Calculated properties

DFT (r2SCAN) predicts that Ti2Ni3Sn2 intermetallic in R3m has a theoretical E_gap with SO coupling of 0.00 eV.
DFT (r2SCAN) predicts that the molybdenum platinum nitride Mo3PtN in Pm-3m has a theoretical E_gap with SO coupling of 0.00 eV.
DFT (r2SCAN) predicts that Pd3Au2In4 intermetallic in C2/m has a theoretical E_gap with SO coupling of 0.00 eV.
hybrid DFT (HSE06) predicts that LiTl3Sb2S6 in C2/m has a theoretical E_gap with SO coupling of 0.00 eV.
DFT (r2SCAN) gives the palladium tin telluride Pd12Sn3Te in P4/mmm a theoretical E_gap with SO coupling of 0.00 eV.
DFT (r2SCAN) predicts that ScHf2Pt3 intermetallic in Pmmn has a theoretical E_gap with SO coupling of 0.00 eV.
hybrid DFT (HSE06) predicts that BaZnSn intermetallic in P-6m2 has a theoretical E_gap with SO coupling of 0.00 eV.
DFT (r2SCAN) gives ZrIr6Ga5 intermetallic in Cmmm a theoretical E_gap with SO coupling of 0.00 eV.
DFT (r2SCAN) gives Rh5Pt4 in I4/mmm a theoretical E_gap with SO coupling of 0.00 eV.
DFT (r2SCAN) gives Hf5ZnIn3 intermetallic in P6_3/mcm a theoretical E_gap with SO coupling of 0.00 eV.
DFT (r2SCAN) predicts that Zr5Pb3 intermetallic in P6_3/mcm has a theoretical E_gap with SO coupling of 0.00 eV. In the lab, it shows a band gap of 0 eV (D8_8, a metal, no gap).
DFT (r2SCAN) gives HfNb5C6 in C2/m a theoretical E_gap with SO coupling of 0.00 eV.
hybrid DFT (HSE06) predicts that the vanadium tungsten nitride VWN in P4/nmm has a theoretical E_gap with SO coupling of 0.00 eV.
DFT (r2SCAN) gives Hf3NbRu2 intermetallic in P4/mmm a theoretical E_gap with SO coupling of 0.00 eV.
DFT (r2SCAN) gives YPtZn2Ga intermetallic in Imm2 a theoretical E_gap with SO coupling of 0.00 eV.
hybrid DFT (HSE06) gives Ag3TeS in P-1 a theoretical E_gap with SO coupling of 0.00 eV.
DFT (r2SCAN) predicts that Sc3AgAu2 intermetallic in P4/mmm has a theoretical E_gap with SO coupling of 0.00 eV.
DFT (r2SCAN) gives NbCo4Au in F-43m a theoretical E_gap with SO coupling of 0.00 eV.
DFT (r2SCAN) gives CmP3O9·3H2O in P-6 a theoretical E_gap with SO coupling of 3.94 eV.
DFT (r2SCAN) gives HfFe4Ga intermetallic in F-43m a theoretical E_gap with SO coupling of 0.00 eV.
hybrid DFT (HSE06) gives Ca3Pd4Bi2 intermetallic in C2/m a theoretical E_gap with SO coupling of 0.00 eV.
r2SCAN+rVV10 gives La3SbS2 in Immm a theoretical E_gap with SO coupling of 0.00 eV.
hybrid DFT (HSE06) predicts that the barium strontium telluride Ba2SrTe2 in P4/mbm has a theoretical E_gap with SO coupling of 0.00 eV.
DFT (r2SCAN) predicts that TiNbAu6 intermetallic in C2/m has a theoretical E_gap with SO coupling of 0.00 eV.
hybrid DFT (HSE06) predicts that AuTe2I in Pmma has a theoretical E_gap with SO coupling of 0.00 eV.
DFT (r2SCAN) gives Sr2RhPt3 intermetallic in R-3m a theoretical E_gap with SO coupling of 0.00 eV.
DFT (r2SCAN) predicts that Hf2ZrNi4Ge2Si2 in Immm has a theoretical E_gap with SO coupling of 0.00 eV.
DFT (r2SCAN) gives AgBiO(AsO4) in C2/c a theoretical E_gap with SO coupling of 0.00 eV.
DFT (r2SCAN) predicts that MnIrCuGa intermetallic in F-43m has a theoretical E_gap with SO coupling of 0.00 eV.
DFT (r2SCAN) predicts that Mg4RhPd2Au intermetallic in R-3m has a theoretical E_gap with SO coupling of 0.00 eV.
DFT (r2SCAN) gives ThTc2 in P63/mmc a theoretical E_gap with SO coupling of 0.00 eV. Experimentally, ThTc2 (P63/mmc) has a band gap of 0 eV (C-14, a metal, no gap).
r2SCAN+rVV10 gives SrZrBi2 intermetallic in R-3m a theoretical E_gap with SO coupling of 0.00 eV.